Simulation summary

Calculations on the reaction HfCpCl3 → Hf(C5H5)Cl2* + Cl* (HfCpCl3 = trichloro(cyclopentadienyl)hafnium) at a full inhibitor layer of butanethiol (bound by BuSH → C4H9S* + ½ H2; 5.7 per nm²), less one molecule per cell, on bare ruthenium(0001) (1.57 nm² of surface per supercell) with r²SCAN+rVV10 (remark: the inhibitors move aside, over an unknown barrier) yield a reacting Hf-Cl distance at the transition state of 3.15 Å, a reacting Hf-Ru distance at the transition state of 2.70 Å and a reacting Cl-Ru distance at the transition state of 2.37 Å.
With r²SCAN+rVV10, we obtain for the reaction HfCl4 → HfCl3* + Cl* at a full inhibitor layer of pyridine (bound by pyridine → C5H4N* + ½ H2; 4.6 per nm²) on bare molybdenum(110) (1.54 nm² of surface per supercell) a reacting Hf-Cl distance at the transition state of 3.55 Å and a reacting Cl-Mo distance at the transition state of 2.51 Å.
With r²SCAN+rVV10, we obtain for the reaction HfCl4 → HfCl3* + Cl* at a full inhibitor layer of (dimethylamino)trimethylsilane (bound by SiMe3(NMe2) → SiC5H14N* + ½ H2; 1.8 per nm²) on bare Pt(111) (1.67 nm² cell) (remark: the inhibitors move aside, over an unknown barrier) a reacting Hf-Cl distance at the transition state of 3.39 Å and a reacting Cl-Pt distance at the transition state of 2.33 Å.
With r²SCAN+rVV10, we obtain for the reaction HfCl4 → HfCl3* + Cl* at a full inhibitor layer of pyridine (bound by pyridine → C5H4N* + ½ H2; 4.7 per nm²), less one molecule per cell, on bare W(110) (1.48 nm² cell) (remark: the inhibitors move aside, over an unknown barrier) a reacting Hf-Cl distance at the transition state of 3.40 Å and a reacting Cl-W distance at the transition state of 2.43 Å.
With r²SCAN+rVV10, we obtain for the reaction HfCl4 → HfCl3* + Cl* at a full inhibitor layer of (dimethylamino)trimethylsilane (bound by SiMe3(NMe2) → SiC5H14N* + ½ H2; 2.0 per nm²) on bare copper(100) (1.01 nm² of surface per supercell) (remark: the inhibitors move aside, over an unknown barrier) a reacting Hf-Cl distance at the transition state of 3.53 Å and a reacting Cl-Cu distance at the transition state of 2.28 Å.